Computed values

At the HLE16 level, RbHg2ScTe4 in I222, #23 (+1.5% shear, axes [010] and [100]) shows a hole conductivity effective mass (directional harmonic mean) of 2.470 mₑ.

At the DFT (PBEsol) level, Fe4AlSi3 in P4/mmm, #123 ((100) plane strained biaxially by -2.4%, remaining dimensions unchanged) shows a N(E) within ~0.2 eV of EF of 0.412 states/eV per atom, a total energy per atom referenced to zero strain of 24.92 meV atom⁻¹ and a mean biaxial stress (tension positive) of -16.88 GPa.